First-principles data

Compound & Symmetry & System & Method & Result \\
\hline
Sc2Fe2CSn2 & C2/m & spins alternating (010) planes & MVS & average DOS within approximately ±0.4 eV of the Fermi level 0.614 states/eV per atom; maximum site-projected spin moment 2.684 μB \\
CGe₁₃Si₂ & P3m1, #156 & +2% biaxial strain in the (0001) plane, other dimensions held & GFN1-xTB (tight binding) & average DOS within approximately ±0.4 eV of the Fermi level 0.140 states/eV per atom; strain energy 10.29 meV/atom; half-trace of the in-plane stress tensor (compression negative) 3.426 GPa \\